* InGaZnO4 (space group P2/m), vacancy of Zn next to interstitial H, Ga and Zn ordered in rows, charge 0, spin 1/2, about C1 symmetry: r2SCAN on HSE06 geometries (remark: this charge is never the stable one) total spin population on the Ga atoms -0.02 electrons, total spin population on the H atoms 0.00 electrons, total spin population on the In atoms 0.00 electrons, total spin population on the O atoms 1.01 electrons, total spin population on the Zn atoms 0.01 electrons